Simulation summary

Ge1 Mo1 O4 (P-1) was studied in DFT (r2SCAN), where its average volume per atom equals 10.1 A^3/atom.
Co1 Ir3 La1 Ni1 (P-6m2) was studied in DFT (r2SCAN), where its average volume per atom equals 16.4 A^3/atom.
Within DFT (r2SCAN), Ca4 O6 Pd1 (R-3c) is found to have an average volume per atom of 12.6 A^3/atom.
Within DFT (r2SCAN), Sc2CO (P63mc) is found to have an average volume per atom of 13.5 A^3/atom.
Au3Ga4Al2 (Immm) was studied in DFT (r2SCAN), where its average volume per atom equals 18.5 A^3/atom.
SrSn6 (R-3m) was studied in r²SCAN+rVV10, where its average volume per atom equals 34.0 A^3/atom.
Y2Sn2Te (Amm2) was studied in DFT (r2SCAN), where its average volume per atom equals 29.9 A^3/atom.
Within DFT (r2SCAN), Ba1 Ga3 O5 Sb1 (P1) is found to have an average volume per atom of 16.2 A^3/atom.
Within r²SCAN+rVV10, Cu2 Mn1 S8 V3 (R-3m) is found to have an average volume per atom of 16.9 A^3/atom.
Cu4 O5 W1 (P-42m) was studied in DFT (r2SCAN), where its average volume per atom equals 12.8 A^3/atom.
CuGa3O5 (P21/m) was studied in DFT (r2SCAN), where its average volume per atom equals 10.7 A^3/atom.
Within r²SCAN+U, Al4 B4 Mg1 O16 V3 (Pm) is found to have an average volume per atom of 9.2 A^3/atom.
Within r²SCAN+U, Ni1 O5 Si2 (P-1) is found to have an average volume per atom of 10.3 A^3/atom.
Er3Co4Ga4 (I-43m) was studied in DFT (r2SCAN), where its average volume per atom equals 17.1 A^3/atom.
Within r²SCAN+rVV10, Ag2 Ge1 Mg1 Te4 (I-42m) is found to have an average volume per atom of 31.4 A^3/atom.
Within DFT (r2SCAN), C1 Mn2 (Pnnm) is found to have an average volume per atom of 10.6 A^3/atom.